{"formula": "the reaction Hf(CH3)2(Cp)* → Hf(CH3)2* + (Cp)* on Si-terminated HfSi(210) (axes b < c < a)", "xc": "optB88-vdW//rev-vdW-DF2", "remark": "the same calculation in rev-vdW-DF2 missed its lab check; DFT didn't follow the whole path", "intrinsic activation energy of the surface step, from the adsorbed reactant [eV]": 1.35}